Computed values

Compound  Space group  Functional  Absorption of a small sphere in water (400 to 700 nm) [μm²/μm³]  Absorption of a small sphere in water (700 to 1350 nm) [μm²/μm³]
rhombohedral Hf₄C₃S  R-3m  r2SCAN meta-GGA  16  9.4
rhombohedral Mg₂Zr₂Rh₃  R-3m  r2SCAN meta-GGA  17  6.7
orthorhombic MgRhPt₃  Cmcm  r2SCAN meta-GGA  11  3.1
tetragonal Nb₂Ni₉Au  P4/mmm  r2SCAN meta-GGA  9.0  2.5